Calculated properties

Q: What does DFT-PBEsol give for the band of the scissor of CH2 bonded to two C (mixed with the antisymmetric deformation of CH3 bonded to O; one mode per cell) at the reacting site after the step Si-H* + Si(nPr)(OMe)3 → Si-Si(nPr)(OMe)2* + MeOH on 2×1-reconstructed (100) face of silicon with one hydrogen atom chemisorbed on every dimer atom (1.2 nm² surface cell) (remark: not checked against measurements; the product may have lower forms)?
A: The out-of-plane IR intensity per cell is 0.7 km/mol.

Q: What does rev-vdW-DF2 give for the band of the Al-O stretch of OH bonded to two Al and Hf (mixed with the motion of the slab's own bonds; skeletal bend at Al bonded to six O; one mode per cell) at the reacting site before the step O-HfCl3* + H2O → O-HfCl2(OH)* + HCl (earlier: HfCl4 binds at O-H and loses Cl as HCl) on hydroxylated α-Al₂O₃(0001) surface with 15.3 bridging OH groups per nm² (1.4 nm² surface cell) (remark: not checked against measurements; less sure, as it couples to atoms that were held)?
A: The out-of-plane IR intensity per cell is 10 km/mol.